Simulation summary

TlSeS in C2 by r2SCAN+rVV10 => energy above hull 40 meV/atom, cohesive energy 2.92 eV/atom, density 6.51 g/cm³, formation energy with spin-orbit coupling -0.160 eV/atom
LaHfTa<sub>3</sub>O<sub>11</sub> in C2, no. 5 by r2SCAN+SOC => valence spin splitting 0.00 meV, valence spin splitting coefficient α 0.12 eV Å, conduction spin splitting 48 meV
CuZr2Se4 in Fd-3m by r²SCAN => electrons per atom (filled shells, Cu 3d) 9.7, band centre from the Fermi level (filled shells, Cu 3d) -2.66 eV, electrons per atom (filled shells, Zr 4d) 2.8, electrons per atom (filled shells, Se 4p) 4.6, band centre from the Fermi level (filled shells, Se 4p) -4.07 eV
AgVWO<sub>6</sub> in P-31c, no. 163 by r²SCAN => energy above hull 94 meV/atom, cohesive energy 5.58 eV/atom, density 6.68 g/cm³, formation energy with spin-orbit coupling -1.957 eV/atom